Computed values

Boltzmann equation in r²SCAN+rVV10 run on MgSb2Te4 in R-3m, No. 166 finished: coherence fraction κ_C/(κ_P + κ_C) at room temperature from r2SCAN BTE calculations = 9.93 %, ratio of maximum to minimum directional lattice thermal conductivity at room temperature from the Boltzmann transport equation with the r2SCAN functional = 2.96, r2SCAN BTE phonon thermal conductivity κ_ph in the direction of poorest heat conduction at room temperature = 0.68 W/m·K, average relative linewidth ⟨Γ/ω⟩ at room temperature from the r2SCAN phonon Boltzmann equation = 3.80 %, average lattice thermal conductivity at room temperature from the Boltzmann transport equation with r2SCAN = 1.57 W/m·K
Boltzmann equation in r²SCAN run on HfSnO4 in P2/c, No. 13 finished: coherence fraction κ_C/(κ_P + κ_C) at room temperature from r2SCAN BTE calculations = 1.91 %, ratio of maximum to minimum directional lattice thermal conductivity at room temperature from the Boltzmann transport equation with the r2SCAN functional = 1.44, r2SCAN BTE phonon thermal conductivity κ_ph in the direction of poorest heat conduction at room temperature = 12.66 W/m·K, average relative linewidth ⟨Γ/ω⟩ at room temperature from the r2SCAN phonon Boltzmann equation = 1.09 %, average lattice thermal conductivity at room temperature (r2SCAN) = 16.0 W/m·K
Boltzmann equation in r²SCAN+rVV10 run on CuIn3Se5 in P1 finished: coherence fraction κ_C/(κ_P + κ_C) at room temperature from r2SCAN BTE calculations = 3.00 %, ratio of maximum to minimum directional lattice thermal conductivity at room temperature from the Boltzmann transport equation with the r2SCAN functional = 1.20, r2SCAN BTE phonon thermal conductivity κ_ph in the direction of poorest heat conduction at room temperature = 3.00 W/m·K, average relative linewidth ⟨Γ/ω⟩ at room temperature from the r2SCAN phonon Boltzmann equation = 1.90 %, average lattice thermal conductivity at room temperature (r2SCAN+rVV10) = 3.26 W/m·K
Boltzmann equation in r²SCAN run on MgSc2O4 in Fd-3m, No. 227 finished: coherence fraction κ_C/(κ_P + κ_C) at room temperature from r2SCAN BTE calculations = 3.08 %, ratio of maximum to minimum directional lattice thermal conductivity at room temperature from the Boltzmann transport equation with the r2SCAN functional = 1.00, r2SCAN BTE phonon thermal conductivity κ_ph in the direction of poorest heat conduction at room temperature = 23.13 W/m·K, average relative linewidth ⟨Γ/ω⟩ at room temperature from the r2SCAN phonon Boltzmann equation = 1.13 %, average lattice thermal conductivity at room temperature (r2SCAN) = 23.1 W/m·K
Boltzmann equation in r²SCAN run on SrGe4O9 in P321, No. 150 finished: coherence fraction κ_C/(κ_P + κ_C) at room temperature from r2SCAN BTE calculations = 29.02 %, mode-averaged phonon linewidth normalized by frequency at room temperature with the r2SCAN meta-GGA = 2.1 %
Boltzmann equation in r²SCAN run on Zn2Sc2O5 in R3m finished: coherence fraction κ_C/(κ_P + κ_C) at room temperature from r2SCAN BTE calculations = 3.43 %, ratio of maximum to minimum directional lattice thermal conductivity at room temperature from the Boltzmann transport equation with the r2SCAN functional = 1.45, r2SCAN BTE phonon thermal conductivity κ_ph in the direction of poorest heat conduction at room temperature = 8.13 W/m·K, average relative linewidth ⟨Γ/ω⟩ at room temperature from the r2SCAN phonon Boltzmann equation = 2.60 %, average lattice thermal conductivity at room temperature from the Boltzmann transport equation with r2SCAN = 10.57 W/m·K
Boltzmann equation in r²SCAN run on cerium oxyselenide in Pnnm, No. 58 finished: coherence fraction κ_C/(κ_P + κ_C) at room temperature from r2SCAN BTE calculations = 3.07 %, average relative linewidth ⟨Γ/ω⟩ at room temperature from the r2SCAN phonon Boltzmann equation = 2.28 %
Boltzmann equation in r²SCAN run on CsVN2 in C2/c, No. 15 finished: coherence fraction κ_C/(κ_P + κ_C) at room temperature from r2SCAN BTE calculations = 2.15 %, ratio of maximum to minimum directional lattice thermal conductivity at room temperature from the Boltzmann transport equation with the r2SCAN functional = 29.68, r2SCAN BTE phonon thermal conductivity κ_ph in the direction of poorest heat conduction at room temperature = 1.02 W/m·K, average relative linewidth ⟨Γ/ω⟩ at room temperature from the r2SCAN phonon Boltzmann equation = 4.58 %, average lattice thermal conductivity at room temperature (r2SCAN) = 10.8 W/m·K
Boltzmann equation in r²SCAN run on Cs4ZnSnBi2Te2 in C2/m, No. 12 finished: coherence fraction κ_C/(κ_P + κ_C) at room temperature from r2SCAN BTE calculations = 20.21 %, ratio of maximum to minimum directional lattice thermal conductivity at room temperature from the Boltzmann transport equation with the r2SCAN functional = 2.97, r2SCAN BTE phonon thermal conductivity κ_ph in the direction of poorest heat conduction at room temperature = 0.22 W/m·K, average relative linewidth ⟨Γ/ω⟩ at room temperature from the r2SCAN phonon Boltzmann equation = 4.45 %, average lattice thermal conductivity at room temperature (r2SCAN) = 0.38 W/m·K
Boltzmann equation in r²SCAN run on Li2BeSiO4 in P21/c finished: coherence fraction κ_C/(κ_P + κ_C) at room temperature from r2SCAN BTE calculations = 6.25 %, ratio of maximum to minimum directional lattice thermal conductivity at room temperature from the Boltzmann transport equation with the r2SCAN functional = 1.11, r2SCAN BTE phonon thermal conductivity κ_ph in the direction of poorest heat conduction at room temperature = 12.41 W/m·K, average relative linewidth ⟨Γ/ω⟩ at room temperature from the r2SCAN phonon Boltzmann equation = 1.86 %, average lattice thermal conductivity at room temperature (r2SCAN) = 13.0 W/m·K
Boltzmann equation in r²SCAN+rVV10 run on MgCd4Se5 in I-4, No. 82 finished: coherence fraction κ_C/(κ_P + κ_C) at room temperature from r2SCAN BTE calculations = 2.55 %, ratio of maximum to minimum directional lattice thermal conductivity at room temperature from the Boltzmann transport equation with the r2SCAN functional = 1.19, r2SCAN BTE phonon thermal conductivity κ_ph in the direction of poorest heat conduction at room temperature = 3.78 W/m·K, average relative linewidth ⟨Γ/ω⟩ at room temperature from the r2SCAN phonon Boltzmann equation = 2.10 %, average lattice thermal conductivity at room temperature (r2SCAN+rVV10) = 4.26 W/m·K
Boltzmann equation in r²SCAN run on M-YTaO4 in C2/c finished: coherence fraction κ_C/(κ_P + κ_C) at room temperature from r2SCAN BTE calculations = 7.09 %, ratio of maximum to minimum directional lattice thermal conductivity at room temperature from the Boltzmann transport equation with the r2SCAN functional = 1.48, r2SCAN BTE phonon thermal conductivity κ_ph in the direction of poorest heat conduction at room temperature = 4.37 W/m·K, average relative linewidth ⟨Γ/ω⟩ at room temperature from the r2SCAN phonon Boltzmann equation = 2.17 %, average lattice thermal conductivity at room temperature (r2SCAN) = 5.6 W/m·K
Boltzmann equation in r²SCAN run on Cu2ZnSiSe3S in Cm, No. 8 finished: coherence fraction κ_C/(κ_P + κ_C) at room temperature from r2SCAN BTE calculations = 2.06 %, ratio of maximum to minimum directional lattice thermal conductivity at room temperature from the Boltzmann transport equation with the r2SCAN functional = 1.04, r2SCAN BTE phonon thermal conductivity κ_ph in the direction of poorest heat conduction at room temperature = 5.21 W/m·K, average relative linewidth ⟨Γ/ω⟩ at room temperature from the r2SCAN phonon Boltzmann equation = 2.41 %, average lattice thermal conductivity at room temperature (r2SCAN) = 5.28 W/m·K
Boltzmann equation in r²SCAN run on La2MoO6 in I4_1/acd, No. 142 finished: coherence fraction κ_C/(κ_P + κ_C) at room temperature from r2SCAN BTE calculations = 17.79 %, ratio of maximum to minimum directional lattice thermal conductivity at room temperature from the Boltzmann transport equation with the r2SCAN functional = 1.43, r2SCAN BTE phonon thermal conductivity κ_ph in the direction of poorest heat conduction at room temperature = 2.41 W/m·K, average relative linewidth ⟨Γ/ω⟩ at room temperature from the r2SCAN phonon Boltzmann equation = 3.05 %, average lattice thermal conductivity at room temperature from the Boltzmann transport equation with r2SCAN = 3.10 W/m·K
Boltzmann equation in r²SCAN run on ScGa3HO5 in C2/m, No. 12 finished: coherence fraction κ_C/(κ_P + κ_C) at room temperature from r2SCAN BTE calculations = 7.54 %, κ_L,max/κ_L,min (r2SCAN, 300 K) = 4.6, κ_lat along the lowest-conductivity axis (T = 300 K, r²SCAN) = 2.39 W/m·K, mode-averaged phonon linewidth normalized by frequency at room temperature with the r2SCAN meta-GGA = 1.9 %, average lattice thermal conductivity at room temperature from the Boltzmann transport equation with r2SCAN = 5.67 W/m·K
Boltzmann equation in r²SCAN+rVV10 run on MgIn2Se4 in R-3m finished: coherence fraction κ_C/(κ_P + κ_C) at room temperature from r2SCAN BTE calculations = 2.00 %, lattice thermal conductivity anisotropy κ_max/κ_min at room temperature (dispersion-corrected r2SCAN) = 6.1, r2SCAN BTE phonon thermal conductivity κ_ph in the direction of poorest heat conduction at room temperature = 1.45 W/m·K, r2SCAN+vdW average phonon linewidth-to-frequency ratio at room temperature = 1.7 %, average lattice thermal conductivity at room temperature from the Boltzmann transport equation with r2SCAN = 6.41 W/m·K
Boltzmann equation in r²SCAN run on PtHfO4 in P2/m, No. 10 finished: coherence fraction κ_C/(κ_P + κ_C) at room temperature from r2SCAN BTE calculations = 1.77 %, ratio of maximum to minimum directional lattice thermal conductivity at room temperature from the Boltzmann transport equation with the r2SCAN functional = 2.41, r2SCAN BTE phonon thermal conductivity κ_ph in the direction of poorest heat conduction at room temperature = 14.50 W/m·K, average relative linewidth ⟨Γ/ω⟩ at room temperature from the r2SCAN phonon Boltzmann equation = 1.04 %, average lattice thermal conductivity at room temperature from the Boltzmann transport equation with r2SCAN = 22.36 W/m·K
Boltzmann equation in r²SCAN run on Ag2AuGe2Si3P6 in Cm, No. 8 finished: coherence fraction κ_C/(κ_P + κ_C) at room temperature from r2SCAN BTE calculations = 3.34 %, average relative linewidth ⟨Γ/ω⟩ at room temperature from the r2SCAN phonon Boltzmann equation = 1.54 %
Boltzmann equation in r²SCAN run on CrRh3O6 in Pc finished: coherence fraction κ_C/(κ_P + κ_C) at room temperature from r2SCAN BTE calculations = 0.00 %, average relative linewidth ⟨Γ/ω⟩ at room temperature from the r2SCAN phonon Boltzmann equation = 0.40 %
Boltzmann equation in r²SCAN run on aluminum antimonate in P2/c, No. 13 finished: coherence fraction κ_C/(κ_P + κ_C) at room temperature from r2SCAN BTE calculations = 1.19 %, ratio of maximum to minimum directional lattice thermal conductivity at room temperature from the Boltzmann transport equation with the r2SCAN functional = 1.35, r2SCAN BTE phonon thermal conductivity κ_ph in the direction of poorest heat conduction at room temperature = 21.05 W/m·K, average relative linewidth ⟨Γ/ω⟩ at room temperature from the r2SCAN phonon Boltzmann equation = 0.67 %, average lattice thermal conductivity at room temperature from the Boltzmann transport equation with r2SCAN = 24.37 W/m·K
Boltzmann equation in r²SCAN run on Sc6MoO12 in R-3, No. 148 finished: coherence fraction κ_C/(κ_P + κ_C) at room temperature from r2SCAN BTE calculations = 19.16 %, ratio of maximum to minimum directional lattice thermal conductivity at room temperature from the Boltzmann transport equation with the r2SCAN functional = 1.34, r2SCAN BTE phonon thermal conductivity κ_ph in the direction of poorest heat conduction at room temperature = 4.32 W/m·K, average relative linewidth ⟨Γ/ω⟩ at room temperature from the r2SCAN phonon Boltzmann equation = 3.35 %, average lattice thermal conductivity at room temperature from the Boltzmann transport equation with r2SCAN = 4.80 W/m·K
Boltzmann equation in r²SCAN+rVV10 run on Cu9Sc5Se12 in P2, No. 3 finished: coherence fraction κ_C/(κ_P + κ_C) at room temperature from r2SCAN BTE calculations = 51.91 %, average relative linewidth ⟨Γ/ω⟩ at room temperature from the r2SCAN phonon Boltzmann equation = 7.24 %, average lattice thermal conductivity at room temperature from the Boltzmann transport equation with r2SCAN = 0.74 W/m·K
Boltzmann equation in r²SCAN run on MgP2 in Pna2_1, No. 33 finished: coherence fraction κ_C/(κ_P + κ_C) at room temperature from r2SCAN BTE calculations = 0.97 %, ratio of maximum to minimum directional lattice thermal conductivity at room temperature from the Boltzmann transport equation with the r2SCAN functional = 1.39, r2SCAN BTE phonon thermal conductivity κ_ph in the direction of poorest heat conduction at room temperature = 10.81 W/m·K, average relative linewidth ⟨Γ/ω⟩ at room temperature from the r2SCAN phonon Boltzmann equation = 0.92 %, average lattice thermal conductivity at room temperature (r2SCAN) = 12.6 W/m·K
Boltzmann equation in r²SCAN+rVV10 run on digallium pentatelluride in I4/m, No. 87 finished: coherence fraction κ_C/(κ_P + κ_C) at room temperature from r2SCAN BTE calculations = 1.52 %, ratio of maximum to minimum directional lattice thermal conductivity at room temperature from the Boltzmann transport equation with the r2SCAN functional = 1.68, r2SCAN BTE phonon thermal conductivity κ_ph in the direction of poorest heat conduction at room temperature = 2.54 W/m·K, average relative linewidth ⟨Γ/ω⟩ at room temperature from the r2SCAN phonon Boltzmann equation = 1.16 %, average lattice thermal conductivity at room temperature (r2SCAN+rVV10) = 3.1 W/m·K
Boltzmann equation in r²SCAN run on manganese silicon nitride in P4_12_12, No. 92 finished: coherence fraction κ_C/(κ_P + κ_C) at room temperature from r2SCAN BTE calculations = 1.82 %, average relative linewidth ⟨Γ/ω⟩ at room temperature from the r2SCAN phonon Boltzmann equation = 1.09 %
Boltzmann equation in r²SCAN run on Be2SnSiP4 in I-4, No. 82 finished: coherence fraction κ_C/(κ_P + κ_C) at room temperature from r2SCAN BTE calculations = 0.19 %, ratio of maximum to minimum directional lattice thermal conductivity at room temperature from the Boltzmann transport equation with the r2SCAN functional = 1.25, r2SCAN BTE phonon thermal conductivity κ_ph in the direction of poorest heat conduction at room temperature = 36.77 W/m·K, average relative linewidth ⟨Γ/ω⟩ at room temperature from the r2SCAN phonon Boltzmann equation = 0.31 %, average lattice thermal conductivity at room temperature from the Boltzmann transport equation with r2SCAN = 43.01 W/m·K, r²SCAN κ_l,avg at room temperature and grain size d = 20 nm = 5.3 W/m·K
Boltzmann equation in r²SCAN+rVV10 run on GaAl4P5 in R3m, No. 160 finished: coherence fraction κ_C/(κ_P + κ_C) at room temperature from r2SCAN BTE calculations = 0.31 %, ratio of maximum to minimum directional lattice thermal conductivity at room temperature from the Boltzmann transport equation with the r2SCAN functional = 2.07, r2SCAN BTE phonon thermal conductivity κ_ph in the direction of poorest heat conduction at room temperature = 31.11 W/m·K, average relative linewidth ⟨Γ/ω⟩ at room temperature from the r2SCAN phonon Boltzmann equation = 0.39 %, average lattice thermal conductivity at room temperature from the Boltzmann transport equation with r2SCAN = 53.31 W/m·K, mean phonon thermal conductivity κ_ph at room temperature and 20 nm grain size calculated using r2SCAN with van der Waals corrections = 8.2 W/m·K
Boltzmann equation in r²SCAN+rVV10 run on InAl3Sb4 in P-43m, No. 215 finished: coherence fraction κ_C/(κ_P + κ_C) at room temperature from r2SCAN BTE calculations = 0.64 %, ratio of maximum to minimum directional lattice thermal conductivity at room temperature from the Boltzmann transport equation with the r2SCAN functional = 1.00, r2SCAN BTE phonon thermal conductivity κ_ph in the direction of poorest heat conduction at room temperature = 20.96 W/m·K, average relative linewidth ⟨Γ/ω⟩ at room temperature from the r2SCAN phonon Boltzmann equation = 0.35 %, average lattice thermal conductivity at room temperature from the Boltzmann transport equation with r2SCAN = 20.96 W/m·K
Boltzmann equation in r²SCAN run on B1 indium nitride finished: coherence fraction κ_C/(κ_P + κ_C) at room temperature from r2SCAN BTE calculations = 1.94 %, ratio of maximum to minimum directional lattice thermal conductivity at room temperature from the Boltzmann transport equation with the r2SCAN functional = 1.00, r2SCAN BTE phonon thermal conductivity κ_ph in the direction of poorest heat conduction at room temperature = 14.48 W/m·K, mode-averaged phonon linewidth normalized by frequency at room temperature with the r2SCAN meta-GGA = 4.6 %, average lattice thermal conductivity at room temperature from the Boltzmann transport equation with r2SCAN = 14.48 W/m·K; vs experiment: InN (wurtzite, P63mc): thermal conductivity = 1 W/(cm K) (300 K)
Boltzmann equation in r²SCAN run on chalcopyrite zinc silicon phosphide in I-42d, No. 122 finished: coherence fraction κ_C/(κ_P + κ_C) at room temperature from r2SCAN BTE calculations = 1.00 %, ratio of maximum to minimum directional lattice thermal conductivity at room temperature from the Boltzmann transport equation with the r2SCAN functional = 1.01, r2SCAN BTE phonon thermal conductivity κ_ph in the direction of poorest heat conduction at room temperature = 27.56 W/m·K, average relative linewidth ⟨Γ/ω⟩ at room temperature from the r2SCAN phonon Boltzmann equation = 0.60 %, average lattice thermal conductivity at room temperature from the Boltzmann transport equation with r2SCAN = 27.67 W/m·K, r²SCAN κ_l,avg at room temperature and grain size d = 20 nm = 3.5 W/m·K
Boltzmann equation in r²SCAN run on NaAgZn4Sc2O8 in P-3m1 finished: coherence fraction κ_C/(κ_P + κ_C) at room temperature from r2SCAN BTE calculations = 2.12 %, κ_L,max/κ_L,min (r2SCAN, 300 K) = 3.2, κ_lat along the lowest-conductivity axis (T = 300 K, r²SCAN) = 5.00 W/m·K, mode-averaged phonon linewidth normalized by frequency at room temperature with the r2SCAN meta-GGA = 1.4 %, average lattice thermal conductivity at room temperature from the Boltzmann transport equation with r2SCAN = 12.46 W/m·K
Boltzmann equation in r²SCAN run on Be4B6O12S in R3c finished: coherence fraction κ_C/(κ_P + κ_C) at room temperature from r2SCAN BTE calculations = 24.43 %, ratio of maximum to minimum directional lattice thermal conductivity at room temperature from the Boltzmann transport equation with the r2SCAN functional = 1.14, r2SCAN BTE phonon thermal conductivity κ_ph in the direction of poorest heat conduction at room temperature = 4.59 W/m·K, average relative linewidth ⟨Γ/ω⟩ at room temperature from the r2SCAN phonon Boltzmann equation = 3.17 %, average lattice thermal conductivity at room temperature (r2SCAN) = 4.8 W/m·K